First-principles data

When a (110)-oriented surface of VRh3Ga2 in P4/mmm, no. 123 (4.0 Å film) is calculated with r2SCAN, the calculated band-gap energy is 0.00 eV. We ran HISS on a (11-20)-oriented surface of Sc2Au4ZnGa in R-3m, no. 166 (9.2 Å film) and found that its calculated band-gap energy is 0.00 eV. We ran r2SCAN on Fe13Ga3 in Amm2, no. 38 and found that its calculated band-gap energy is 0.00 eV. We ran WC on a (100)-oriented surface of MgTe (magnesium telluride) in P4_2/mnm, no. 136 (3.9 Å film) and found that its calculated band-gap energy is 2.72 eV. In experiments on bulk MgTe (phase not stated), the band gap is 3.6 eV. When a (100)-oriented surface of Hf3NiGe2 in Pnma, no. 62 (15.9 Å film) is calculated with vdW-DF3-opt2, the calculated band-gap energy is 0.00 eV. When a two-dimensional (2D) nanosheet of TaMoS4 in Pmma, no. 51 (2 layers) is calculated with LDA, the calculated band-gap energy is 0.00 eV. We ran HSEsol on a (100)-oriented surface of SrMg2InGe in I4mm, no. 107 (6.8 Å film) and found that its calculated band-gap energy is 0.00 eV. When the (110) surface of Ru2RhNi2Al5 in P4mm (8.4 Å film) is calculated with HSE06, the calculated band-gap energy is 0.00 eV.